DFT results

Crystal  System  Theory  d(C_ads–Ru_surf), shortest [Å]  d(H_ads–Ru_surf), shortest [Å]  Maximum C–H bond distance in the adsorbate [Å]
CH2 adsorbed on Ru(0001) precovered with 11.8 F per nm²  1.02 nm² cell  rev-vdW-DF2  2.06  1.91  1.18